Simulation summary

Al₂PAs (space group #115), (001) plane strained biaxially by +2%; DFT-PBEsol; εzz (z normal to the (001) plane) -2.093 %
AlInSb₂ (space group #115), (001) plane strained biaxially by -0.75%; DFT-PBEsol; εzz (z normal to the (001) plane) 0.799 %
AlScN₂ (space group #129), (001) plane strained biaxially by +1.6%; DFT-r2SCAN; εzz (z normal to the (001) plane) -1.001 %
Zn2STe (space group P-4m2), -1.5% biaxial strain in the (001) plane; DFT-PBEsol; εzz (z normal to the (001) plane) 1.754 %
Hf2Pd (space group I4/mmm), -1% biaxial strain in the (001) plane; DFT-PBEsol; εzz (z normal to the (001) plane) 1.425 %
Pt2Si (space group I4/mmm), +0.5% biaxial strain in the (001) plane; DFT-PBEsol; εzz (z normal to the (001) plane) -0.585 %
CuAu-ordered GaInP₂, (001) plane strained biaxially by +2%; DFT-PBEsol; εzz (z normal to the (001) plane) -2.038 %
B₂AsSb (space group #115), (001) plane strained biaxially by -2.25%; DFT-PBEsol; εzz (z normal to the (001) plane) 1.290 %
Al₂InPAs₂ (space group #119), (001) plane strained biaxially by +1.5%; DFT-PBEsol; εzz (z normal to the (001) plane) -1.679 %
AlB₂N₂P (space group #119), (001) plane strained biaxially by +1.2%; DFT-PBEsol; εzz (z normal to the (001) plane) -0.830 %
chalcopyrite NaPN2 (space group I-42d), +4.5% biaxial strain in the (001) plane; DFT-PBEsol; εzz (z normal to the (001) plane) -4.951 %
AlBN₂ (space group #115), (001) plane strained biaxially by +3%; DFT-PBEsol; εzz (z normal to the (001) plane) -2.112 %
GaBAs₂ (space group #115), (001) plane strained biaxially by -1.2%; DFT-r2SCAN; εzz (z normal to the (001) plane) 0.739 %
ZnMgTe₂ (space group #115), (001) plane strained biaxially by -4.5%; DFT-PBEsol; εzz (z normal to the (001) plane) 5.127 %
B₃N₂As (space group #119), (001) plane strained biaxially by +1.6%; DFT-PBEsol; εzz (z normal to the (001) plane) -0.831 %
gamma-TiCu (space group P4/nmm), +3% biaxial strain in the (001) plane; DFT-PBEsol; εzz (z normal to the (001) plane) -2.942 %
Zn2SSe (space group P-4m2), +4.5% biaxial strain in the (001) plane; DFT-PBEsol; εzz (z normal to the (001) plane) -5.680 %
Al₂AsSb (space group #115), (001) plane strained biaxially by +0.75%; DFT-PBEsol; εzz (z normal to the (001) plane) -0.757 %
rutile SnO₂ (space group #136), (001) plane strained biaxially by -1%; DFT-PBEsol; εzz (z normal to the (001) plane) 0.741 %
Li₂CN₂ (space group #139), (001) plane strained biaxially by -3%; DFT-PBEsol; εzz (z normal to the (001) plane) 1.841 %